DFT results

Crystal, Symmetry, Case, Method, Remark, Result
diamond-cubic Ge, -, complex of substitutional bismuth and substitutional bismuth, HSE06 hybrid DFT, -, binding energy (positive if they attract) (Bi_Ge(+1) + Bi_Ge(+1) → Bi_Ge–Bi_Ge(+2)) -0.35 eV; binding energy (positive if they attract) (Bi_Ge(+1) + Bi_Ge(+1) + 2 e⁻ → Bi_Ge–Bi_Ge(0)) 0.24 eV
Cu2MgSiSeS3, Cm, Si vacancy, r2SCAN with HSE06 band edges, further charges may be stable, unpaired electrons (charge +2) 0.00; unpaired electrons (charge +1) 1; unpaired electrons (charge 0) 0.00; unpaired electrons (charge -1) 3; unpaired electrons (charge -2) 2; unpaired electrons (charge -3) 1